[MACE-MPA-0+D3(BJ) (machine-learned potential)] magnesium titanate in C2/m: E_f = -3.12 eV atom⁻¹ [experiment: MgTiO3 (R-3): formation enthalpy = -1576.2 kJ/mol]
[WC] rhenium molybdenum oxide Re2MoO9 in P4/mmm (remark: doubtful: it includes the strain energy of another functional's geometry): E_f = -1.79 eV atom⁻¹
[DFT (LDA)] TaMoCo4Ni2 intermetallic in Amm2: E_f = -0.26 eV atom⁻¹
[DFT (r2SCAN)] titanium orthosilicate in Pmn21 (remark: doubtful: it includes the strain energy of another functional's geometry): E_f = -3.06 eV atom⁻¹
[PBE+U] Mg2NiOF4 in Cmc21: E_f = -3.06 eV atom⁻¹
[PET-OMat-S (machine-learned potential)] WC-type MoN in P-6m2 (remark: doubtful: it includes the strain energy of another functional's geometry): E_f = -0.40 eV atom⁻¹ [experiment: MoN (phase not stated): formation enthalpy = -17 kcal/mol]
[DFT-PBE] MoFeCo intermetallic in Cmcm: E_f = 0.00 eV atom⁻¹
[PET-OMat-S (machine-learned potential)] TiNbNi3Al3 in R3m: E_f = -0.43 eV atom⁻¹
[PET-OMat-S (machine-learned potential)] CdMnZnTe3 in Imm2: E_f = -0.35 eV atom⁻¹
[AM05] Cr2AlB2 MAB phase (remark: doubtful: it includes the strain energy of another functional's geometry): E_f = -0.53 eV atom⁻¹
[DFT-PBE] TaW2Nb2 intermetallic in I4/mmm: E_f = -0.06 eV atom⁻¹
[DFT-PBEsol] Ba10N5ClBr4 in R-3m: E_f = -1.36 eV atom⁻¹
[rev-vdW-DF2] Bi3SbTe6 in R3m: E_f = -0.20 eV atom⁻¹
[DFT (r2SCAN)] strontium calcium titanium oxide SrCaTi2O6 in P4/mmm (remark: doubtful: it includes the strain energy of another functional's geometry): E_f = -3.46 eV atom⁻¹
[DFT (r2SCAN)] MoWO5 in I4mm (remark: doubtful: it includes the strain energy of another functional's geometry): E_f = -1.97 eV atom⁻¹
[DFT-PBE] titanium tantalum silicide TiTaSi2 in P-6m2 (remark: doubtful: it includes the strain energy of another functional's geometry): E_f = -0.37 eV atom⁻¹
[MACE-MPA-0 (machine-learned potential)] GeSiO4 in I41md: E_f = -2.27 eV atom⁻¹
[DFT-PBE] hafnium titanium zirconium sulfide HfTiZr2S8 in C222: E_f = -1.36 eV atom⁻¹
[revPBE] anatase HfO2 in I41/amd (remark: doubtful: it includes the strain energy of another functional's geometry): E_f = -3.31 eV atom⁻¹ [experiment: HfO2 (phase not stated): formation enthalpy = -271.5 kcal/mol (298 K)]
[PET-OMat-S (machine-learned potential)] lead cadmium telluride Pb3CdTe4 in Imma: E_f = -0.37 eV atom⁻¹
[DFT-PBE] SnGeO2Te2 in Cmmm: E_f = -0.60 eV atom⁻¹
[DFT (r2SCAN)] tin monophosphide in F-43m (remark: doubtful: it includes the strain energy of another functional's geometry): E_f = 0.26 eV atom⁻¹
[DFT (r2SCAN)] indium gallium antimonide InGaSb2 in P3m1 (remark: doubtful: it includes the strain energy of another functional's geometry): E_f = -0.21 eV atom⁻¹
[DFT-PBEsol] indium copper oxide InCuO in Cmme: E_f = -0.46 eV atom⁻¹
[MACE-MPA-0 (machine-learned potential)] Ge4SnSe5 in R-3m: E_f = -0.26 eV atom⁻¹
[r2SCAN+rVV10] AuCu3Sn4 intermetallic in C2 (remark: doubtful: it includes the strain energy of another functional's geometry): E_f = -0.05 eV atom⁻¹
[DFT-PBE] AuCu2Ti intermetallic in F-43m: E_f = -0.16 eV atom⁻¹
[SevenNet-l3i5+D3(BJ) (machine-learned potential)] NbNO in I41md: E_f = -1.58 eV atom⁻¹
[PET-OMat-S (machine-learned potential)] scandium iron telluride ScFeTe3 in Pm-3m: E_f = 0.12 eV atom⁻¹
[DFT (r2SCAN)] Nb3AlC2 in P63/mmc: E_f = -0.69 eV atom⁻¹
[DFT-PBE] barium strontium lead oxide BaSrPb2O6 in P4/mmm: E_f = -1.61 eV atom⁻¹
[DFT-PBE] HfSnO4 in P21/c: E_f = -2.49 eV atom⁻¹